First-principles data

## Rh1 Sr2 in Fm-3m, No. 225
r²SCAN results
bulk modulus: 34 GPa